At the HSE06 under pressure (with r2SCAN+rVV10's cells and pressures) level, tetragonal Cs2MgSiTe4 (I-42m, #121) shows a dE_g/d(ln V) (HSE06) of 2.34 eV and a derivative of the minimum direct HSE06 bandgap with respect to ln V of 0.74 eV.